We ran r2SCAN on CdSnO3 in Pnma and found that its ΔE_f is -1.63 eV/atom.
When Bi4As2S3 in P-3m1 is calculated with vdW-DF3-opt2, the ΔE_f is -0.20 eV/atom.
We ran r2SCAN on CaTiO3 in P63/mmc and found that its ΔE_f is -3.35 eV/atom. In experiments on CaTiO3 (β), the formation enthalpy is -1660.6 kJ/mol, or -3.4423 eV/atom (298 K).
When forsterite (magnesium orthosilicate) is calculated with r²SCAN+U, the ΔE_f is -3.16 eV/atom. Experiment gives it a formation enthalpy of -2176.9 kJ/mol (single crystal, 298.15 K, HF solution calorimetry).
When IrScGe in Pnma, no. 62 is calculated with r²SCAN+rVV10, the ΔE_f is -1.05 eV/atom.
We ran r²SCAN+rVV10 on Rb2TeSe4 in C2/m, no. 12 and found that its ΔE_f is -0.75 eV/atom.
We ran r²SCANh on Ta11Ca8SbO38 in P2, no. 3 and found that its ΔE_f is -3.11 eV/atom.
When La18Ni12O41 in Cm is calculated with r²SCAN+U, the ΔE_f is -2.82 eV/atom.
We ran r2SCAN on Ag2CuSc4 in I4/mmm, no. 139 and found that its ΔE_f is -0.22 eV/atom.
We ran r²SCAN+rVV10 on NaGeSbTe3 in Cm and found that its ΔE_f is -0.35 eV/atom.
We ran r²SCAN+rVV10 on ScSiTe3 in P2_1/m, no. 11 and found that its ΔE_f is -0.62 eV/atom.
We ran HSE06 on ZnCu2GeSe2S2 in Pmn2_1, no. 31 and found that its ΔE_f is -0.54 eV/atom.
When ScIn(BO3)2 in R-3 is calculated with r2SCAN, the ΔE_f is -2.78 eV/atom.
We ran r²SCAN+rVV10 on magnesium tantalate (MgTa2O6) in P4_2/mnm, no. 136 and found that its ΔE_f is -3.18 eV/atom.
When MoZrN2 in P-6m2, no. 187 is calculated with r2SCAN, the ΔE_f is -0.99 eV/atom.
We ran HSEsol on Bi2SrO6 in P-31m, no. 162 and found that its ΔE_f is -1.38 eV/atom.